First-principles data

Calculations on Be2AlVO6 (space group P-1) (temperature: 300, grain: 20, mass of: Be, mass: 24.3) with Boltzmann equation in the hybrid HSE06, with Be's mass set to 24.3 yield an orientationally averaged lattice thermal conductivity κ_lat with boundary scattering in 20 nm grains and a modified mass for one element (HSE06-BTE, T = 300 K) of 4.56 W m-1 K-1. With Boltzmann equation in the hybrid HSE06, with P's mass set to 10.8, we obtain for B6P (space group R-3m) (temperature: 300, grain: 20, mass of: P, mass: 10.8) an orientationally averaged lattice thermal conductivity κ_lat with boundary scattering in 20 nm grains and a modified mass for one element (HSE06-BTE, T = 300 K) of 16.22 W m-1 K-1.